First-principles data

bcc Au
functional: RPBE
mean Fermi velocity: 13.86 10⁵ m/s
energy relative to the fcc structure: 6.47 meV/atom